DFT results

Ni4Pt4Cu3In4Sn4 (Amm2); r2SCAN meta-GGA; formation energy: -0.3 eV atom⁻¹
CsSc2ThTe2 (Amm2); r2SCAN meta-GGA; formation energy: -0.9 eV atom⁻¹
mercury hydroxyfluoride (P2_12_12_1); r2SCAN+rVV10; formation energy: -1.2 eV atom⁻¹
Lu3As5O12 (R3); r2SCAN meta-GGA; formation energy: -2.3 eV atom⁻¹
YbY2HfSe6 (R3); r2SCAN meta-GGA; formation energy: -2.0 eV atom⁻¹
Ag2PbMgS4 (I-4); r2SCAN+rVV10; formation energy: -0.5 eV atom⁻¹
LiCoV4O8 (Imm2); r2SCAN+U; formation energy: -2.3 eV atom⁻¹
HgZn4BeTe6 (C222); r2SCAN+rVV10; formation energy: -0.4 eV atom⁻¹